DD-RSH-CAM predicts that an interstitial Fe atom in zinc-blende SiC (remark: a lower state may be missing; a charge may not be stable; this method missed its lab check on levels) has an emission width at 300 K (hole capture at charge +1) of 0.48 eV.
hybrid DFT (HSE06) gives Ge substituting for Te in cubic ZnTe an emission width at 300 K (electron capture at charge -1) of 0.33 eV.